Mg₂InSc₃Cu₆ (Immm) | r²SCAN | cell volume per atom: 16.0 Å³/atom
NiCo₂In₃ (P4/mmm) | HSE06 (remark: doubtful) | cell volume per atom: 16.4 Å³/atom
Si4GePt3 (R3) | MACE-MPA-0 (machine-learned potential) | cell volume per atom: 17.0 Å³/atom
GaAl₂Sb₃ (Imm2) | optB88-vdW | cell volume per atom: 30.3 Å³/atom
ordered CdTe₀.₇₅Se₀.₂₅ (P-43m) | PET-OMAD-S (machine-learned potential) | cell volume per atom: 32.7 Å³/atom
Cu₄TiTe₄ (I-42m), under an applied pressure of 2 GPa | PBEsol | cell volume per atom: 22.3 Å³/atom
Zn₂GaAl₂ (P2/m) | PET-OMat-S (machine-learned potential) | cell volume per atom: 17.2 Å³/atom
AsPO₂F₆ (P-1), under an applied pressure of 2 GPa | PET-OMAD-S+D3(BJ) (machine-learned potential) | cell volume per atom: 12.0 Å³/atom